r2SCAN + one-dimensional multiphonon theory with HSE06 coupling predicts that Pt on Zr's site in monoclinic ZrO2 in P21/c (net spin 1 μB at charge +1 and 0 μB at charge 0) (remark: the host also self-traps holes; from an extrapolated curve; near or past the s-wave limit, so it only shows fast capture; such values missed their lab check badly, and real capture can be far faster) has a direct NMP hole capture cross section, 300 K, charge state 0 of 4.6e-15 cm². HSE06-D3(BJ)//r2SCAN+rVV10 gives the reaction O-H* + Zr(NEtMe)4 → O-Zr(NEtMe)3* + HNEtMe (first ligand exchange) on hydroxyl-covered (0001) face of hexagonal La2O3 with an areal density of 10.0 OH nm⁻² (lateral cell area of 1.20 nm²) (remark: not checked against measurements; includes a rearrangement after desorption) a desorption energy of the gaseous product of -0.22 eV.